{"formula": "WTiS3Se", "sg": "P3m1, no. 156", "xc": "r2SCAN+D3(BJ)", "remark": "without LO-TO splitting", "maximum zone-center phonon frequency (no LO-TO splitting) [cm-1]": 417}
{"formula": "Pt2RbKCs2C4", "sg": "Cm, no. 8", "case": "(010) in-plane biaxial strain of -3%", "xc": "PET-OMat-S (machine-learned potential)", "lowest optical-branch frequency at the BZ center (negative for an imaginary mode) [cm-1]": -28.03}